Within DD-PBE0 on r2SCAN geometries, Mo_i in amorphous Ga₂O₃ (mean over cells' lowest sites) (remark: not checked against measurements; a learned potential made the glass; charge or spin leaves the guest in some cells; an electronic state is unsure; this method may prefer other sites; a charge between them is left out, as it didn't stay on the guest) is found to have a (3+/0) defect level above the top of the valence band of 4.12 eV.